Q: What does r²SCAN give for GeHf2O16SiTi4 in Immm, no. 71?
A: The Si–neighbour distance averaged over the 6 closest atoms is 1.826 Å.